First-principles data

- ordered Zn0.5Cd0.5S0.5Te0.25Se0.25 (P-42_1m, no. 113), 2 + 2 superlattice: Stillinger-Weber (force field) Voigt–Reuss–Hill shear modulus 32.98 GPa, Hill-averaged Young's modulus 84.77 GPa, Poisson's ratio (Hill) 0.285, longitudinal sound speed in the polycrystalline material 4.604 km/s, polycrystalline transverse sound velocity 2.523 km/s, Debye temperature (elastic) 286.1 K
- SiGeN2O (Cm, no. 8), 1 + 1 superlattice: PET-MAD-S 1.6 (machine-learned potential) atomic volume 13 Å³/atom
- Bi2Se2Te, 2D form, two layers, turned 180°, Se over Bi: PBE+D3(BJ) cell parameter a 4.206 Å, average nearest-neighbor distance ⟨d_NN⟩ 2.942 Å, thickness t measured between outermost atomic centres 17.18 Å, distance between the centres of the two layers 9.877 Å
- Ag5CuSn2 (Pmm2, no. 25): PW91 (remark: doubtful: it includes the strain energy of another functional's geometry) formation energy from the elements 0.0 eV/atom
- ordered Cd0.5Hg0.5S (P3m1, no. 156): DFT (PBEsol) cell parameter a 4.146 Å, c 6.746 Å, crystallographic density D_x 6.235 g/cc, average nearest-neighbor distance ⟨d_NN⟩ 2.530 Å, average distance between Cd and its 4 nearest neighbours 2.525 Å
- NiPd (P-6m2, no. 187), 1 + 1 superlattice: MEAM (force field) atomic volume 13 Å³/atom
- YBiSc2O6 (P-6m2, no. 187), 2 + 2 superlattice: DFT (PBE) crystallographic density D_x 5.592 g/cc, average nearest-neighbor distance ⟨d_NN⟩ 2.134 Å, cell parameter a 3.613 Å, c 25.41 Å, average distance between Y and its 6 nearest neighbours 2.313 Å, average distance between Bi and its 6 nearest neighbours 2.402 Å
- ZrSSe (I2_12_12_1, no. 24): DFT-LDA m_h* (harmonic average over directions) 1.275 mₑ
- Sc2SeTe2, sheet, two layers, parallel, Te over Sc: DFT-LDA (remark: doubtful) CBM depth below vacuum 5.2 eV
- CoNiGe4 (R-3m): r2SCAN meta-GGA formation energy from the elements -0.1 eV/atom
- InGa2P3 (P3m1, no. 156): GFN1-xTB (tight binding) atomic volume 23 Å³/atom
- Co4Mn2TiSb (P4/mmm, no. 123), 1 + 1 superlattice: RPBE magnetization M 1.4 Bohr magnetons per atom
- zirconium(IV) sulfide (ZrS2), 2D form, two layers, turned 180°, S over S: r2SCAN meta-GGA CBM depth below vacuum 5.4 eV
- ordered GaAs0.5P0.5 (P2/m, no. 10), 1 + 1 superlattice: GFN1-xTB (tight binding) atomic volume 24 Å³/atom
- zinc-blende Si0.5Ge0.5, 1 + 1 superlattice: LAK Voigt–Reuss–Hill shear modulus 65.43 GPa, Hill-averaged Young's modulus 154.5 GPa
- YPtZn (I4mm, no. 107): PW91 formation energy from the elements -0.8 eV/atom
- BaPtAs (P63/mmc): DFT (PBEsol) density of states within about 0.4 eV of the Fermi energy 0.574 states/eV per atom
- Cs2CdPbBr3Cl3 (R3m, no. 160), 1 + 1 superlattice: DFT (PBE) m_h* (harmonic average over directions) 0.599 mₑ
- ordered Cs0.5K0.5SnP (P3m1, no. 156), 1 + 1 superlattice: GW (G₀W₀@PBE) computed E_g 1.1 eV
- CsSnIClBr (Pmm2, no. 25), 2 + 2 superlattice: r2SCAN meta-GGA crystallographic density D_x 3.917 g/cc, average nearest-neighbor distance ⟨d_NN⟩ 3.080 Å, cell parameter a 5.827 Å, lattice parameter b 5.982 Å, c 12.01 Å, average distance between I and its 2 nearest neighbours 3.106 Å
- AlGaPAs (P-4m2), 4 + 4 superlattice: HSE06@PBE computed E_g 1.8 eV
- ordered AlSe0.5S0.5, 2D form, two layers, parallel, Se over Al: PBE+D3(BJ) cell parameter a 3.637 Å, average nearest-neighbor distance ⟨d_NN⟩ 2.383 Å, thickness t measured between outermost atomic centres 12.82 Å, distance between the centres of the two layers 8.003 Å
- SrFeO2 (P4/mmm): revPBE magnetization M 0.7 Bohr magnetons per atom
- SnPbSSe (Pm, no. 6), 2 + 2 superlattice: rVV10 average distance between Sn and its 3 nearest neighbours 2.867 Å, average distance between Pb and its 3 nearest neighbours 3.013 Å
- stannic oxide (SnO2), 2D form, two layers, turned 180°, O over O: HSEsol computed E_g 3.9 eV
- TaWS4 (P-6m2, no. 187): PBE+D3(BJ) density of states within about 0.4 eV of the Fermi energy 0.329 states/eV per atom
- ordered Cd0.5Hg0.5Se0.5Te0.5 (R3m, no. 160): DFT (PBE) cell parameter a 4.553 Å, c 22.28 Å, crystallographic density D_x 6.471 g/cc, average nearest-neighbor distance ⟨d_NN⟩ 2.752 Å, average distance between Hg and its 4 nearest neighbours 2.804 Å
- Ag2CoSn (Pm, no. 6): PET-OMat-S (machine-learned potential) formation energy from the elements 0.2 eV/atom
- TiTaWVC2 (Pm, no. 6), 1 + 1 superlattice: PET-MAD-S 1.6 (machine-learned potential) atomic volume 12 Å³/atom
- GeSe, sheet, two layers, parallel, Ge over Se: r2SCAN meta-GGA computed E_g^dir 2.185 eV
- ordered TiMo0.5W0.5Se4 (P-6m2, no. 187), 1 + 1 superlattice: r²SCAN+D3(BJ) crystallographic density D_x 6.567 g/cc, average nearest-neighbor distance ⟨d_NN⟩ 2.542 Å, cell parameter a 3.383 Å, c 25.69 Å, average distance between Mo and its 6 nearest neighbours 2.544 Å, average distance between W and its 6 nearest neighbours 2.547 Å
- WSiC2 (I-42d, no. 122): PET-OMAD-S (machine-learned potential) formation energy from the elements 0.4 eV/atom